DFT-r2SCAN gives a neutral Cu vacancy (site 2 of 2) in RhCu2In (I-4m2) (32-atom cell, from the pure elements) a formation energy of 0.76 eV.

BEEF-vdW gives the neutral O interstitial in B2Cu5Pd5 (F-43m) (vs. pure elements, 24 atoms/cell) (remark: doubtful: it includes the strain energy of another functional's geometry) a formation energy of 0.64 eV.

DFT-r2SCAN gives neutral antisite Au on the Cu sublattice (next to 1 Al, 8 Au and 5 Cu) in AlAu5Cu4 (P4/mmm) (vs. pure elements, 40 atoms/cell) a formation energy of 0.23 eV.

DFT-HSE06 gives a neutral O vacancy defect (site 2 of 6) in AgCa2O6Te (P1) (vs. pure elements, 30 atoms/cell) (remark: doubtful: it includes the strain energy of another functional's geometry) a formation energy of -0.99 eV.

DFT (LDA) gives a neutral Cs vacancy defect in Cl4Cs2I2Tc (I4/mmm) (vs. pure elements, 36 atoms/cell) (remark: doubtful: it includes the strain energy of another functional's geometry) a formation energy of 4.08 eV.

DFT-r2SCAN predicts that the neutral O interstitial in LiRbTe (P4/nmm) (vs. pure elements, 48 atoms/cell) has a formation energy of -1.16 eV.

DFT-r2SCAN gives a neutral Cu vacancy defect (5-fold site) in Cu3La2MgZn4 (P-4m2) (vs. pure elements, 30 atoms/cell) a formation energy of 0.63 eV.

DFT-HSE06 gives neutral antisite Sb on the As sublattice (site 3 of 4) in As4BGa4Sb (R3m) (vs. pure elements, 40 atoms/cell) (remark: doubtful: it includes the strain energy of another functional's geometry) a formation energy of 0.82 eV.

mBEEF predicts that a neutral He interstitial in Ta3Nb2Au (P4/mmm) (24-atom cell, from the pure elements) (remark: doubtful: it includes the strain energy of another functional's geometry) has a formation energy of 3.25 eV.

rVV10 gives a neutral native Nb interstitial in Nb2PdSe6 (C2/m) (vs. pure elements, 27 atoms/cell) a formation energy of 0.55 eV.

PET-OMat-S (machine-learned potential) gives the neutral N interstitial in Mo4V5 (I4/mmm) (27-atom cell, Mo-rich growth conditions) a formation energy of -1.85 eV.

DFT-HSE06 gives a neutral B vacancy defect (next to 2 B and 8 Fe) in B4CoFe6Mn (Cmm2) (vs. pure elements, 36 atoms/cell) (remark: doubtful: it includes the strain energy of another functional's geometry) a formation energy of 1.07 eV.